Simulation summary

Crystal	Space group	Case	Functional	Result
wurtzite GaN	P63mc	boron–silicon complex (B_Ga–Si_Ga)	DFT-r2SCAN	lowest obtained energy ΔE_min at 4.5 Å defect spacing and charge +1, measured from the closest-pair configuration -0.11 eV
w-AlN	-	carbon–germanium complex (C_N–Ge_Al)	DFT-r2SCAN	lowest obtained energy ΔE_min at 3.08 Å defect spacing and charge 0, measured from the closest-pair configuration 0.97 eV; lowest obtained energy ΔE_min at 3.64 Å defect spacing and charge 0, measured from the closest-pair configuration 0.99 eV; lowest obtained energy ΔE_min at 4.37 Å defect spacing and charge 0, measured from the closest-pair configuration 1.03 eV
monoclinic ZrO2	P21/c	carbon–vacancy complex (C_O–V_O)	DFT-r2SCAN	lowest obtained energy ΔE_min at 4.75 Å defect spacing and charge 0, measured from the closest-pair configuration 1.02 eV; lowest obtained energy ΔE_min at 4.85 Å defect spacing and charge 0, measured from the closest-pair configuration 1.16 eV
m-HfO2	-	indium–zirconium complex (In_Hf–Zr_Hf)	DFT-r2SCAN	lowest obtained energy ΔE_min at 4.54 Å defect spacing and charge -1, measured from the closest-pair configuration 0.01 eV
alpha-Al2O3	-	gallium–titanium complex (Ga_Al–Ti_Al)	DFT-r2SCAN	lowest obtained energy ΔE_min at 3.85 Å defect spacing and charge +1, measured from the closest-pair configuration 0.05 eV